We ran rev-vdW-DF2 on CHCCHCHCHC_ads on copper (111) and found that its closest C(ads)–Cu(surf) contact is 1.94 angstrom and its r_max(C–C), adsorbate-internal bonds is 1.43 angstrom.